First-principles data

CdZnMnTe3 (Imm2) was studied in HSE06 hybrid DFT, where its cell volume per atom equals 32 Å³/atom.
Cu2NiSiO5 (C2/m, No. 12) was studied in r2SCAN meta-GGA, where its enthalpy of formation equals -1.6 eV/atom.